SiC (silicon carbide) in P63/mmc by non-SCC DFTB (tight binding) -> energy relative to the R3m structure 1116 meV/atom